At the PBEsol level, TaBiBa₂O₆ [C2/m] (ε_biax = +2% in the (100) plane) shows an energy difference ΔE with respect to the unstrained lattice of 10.43 meV per atom and an average in-plane stress (tensile positive) of 5.201 GPa.